crystal & symmetry & system & method & D(E) averaged from about 0.4 eV below to about 0.4 eV above E$_F$ [states/eV per atom] \\
\hline
As4 Pd3 Sr2 Ti1 & P$\bar{4}$m2 & neutral point defect $\mathrm{Ti_{Pd}}$ (5-fold site), 40-atom cell & HSE06 hybrid DFT & 0.367 \\